crystal, system, theory, remark, result
"bare Si(100), with buckled dimers (p(2×2))", "surface Si atom (bonded to 3 Si, and to F of the adsorbate; 0.3 Å below the adsorbate-free surface's top heavy atom) beside reacted BF3 (split into BF2 (on Si) and F (on Si)), coverage 0.85 per nm²", r2SCAN ΔSCF on r2SCAN+rVV10 geometries, "its lab check passed, but had no case like this; other products may be lower", "core-level Si 2p3/2 binding energy (from the vacuum level of the adsorbate-free surface, calibrated to one measured line) 105.55 eV; core-level Si 2p3/2 binding-energy shift (relative to the substrate's own line) 1.30 eV; initial-state part of the Si 2p3/2 shift (relative to the substrate's own line) 0.92 eV; final-state (screening) part of the Si 2p3/2 shift (relative to the substrate's own line) 0.38 eV"
"dehydrated amorphous SiO2 with strained, exposed Si sites and 1.4 free OH/nm²", "surface Si atom (bonded to 4 O, and to N of the adsorbate; 1.5 Å below the adsorbate-free surface's top heavy atom) beside intact adsorbed N2H4, surface coverage 0.69 nm⁻²", PBEsol ΔSCF on r2SCAN+rVV10 geometries, "its lab check passed, but had no case like this; one small patch, and a learned potential made the glass; the surface is metastable, as it has a lower form", "core-level Si 2p3/2 binding energy (from the vacuum level of the adsorbate-free surface, calibrated to one measured line) 109.02 eV; core-level Si 2p3/2 binding-energy shift (relative to the substrate's own line) 0.45 eV"